Calculated properties

r2SCAN-D4//ωB97X-D3(BJ) predicts that the gas-phase dissociative electron attachment e⁻ + W(NtBu)(NMe2) → W(NtBu)⁻ + NMe2 (remark: not checked against measurements; a ground state's spin is unsure) has a thermochemical threshold at 0 K of 2.94 eV.

PBE0-D3(BJ)//ωB97X-D3(BJ) predicts that the gas-phase dissociative electron attachment e⁻ + SiH(NHMe) → Si(NHMe)⁻ + H (remark: not checked against measurements; a ground state's spin is unsure) has a thermochemical threshold at 0 K of 2.92 eV.